Calculated properties

- third transition state in the aqueous cleavage of the Si-Sb bond of Si(OH)3-SbH2 (a cluster model of antimony-doped silicon) by OH⁻, 3 further explicit waters, etchant at 1 mol/L, associative path; at this point: H transfer: ωB97M-V/SMD//B3LYP-D4 intrinsic atomic orbital charge on the central Si 1.90 e, intrinsic atomic orbital charge on the leaving Sb -0.14 e